Simulation summary

HSE06 hybrid DFT run on SrSnF6 (R-3) finished: calculated band-gap energy = 8.12 eV